Simulation summary

KLaHfO₄ [#129], lattice parameters set to KLaTiO₄ values | mBJ | calculated minimum direct energy gap: 4.353 eV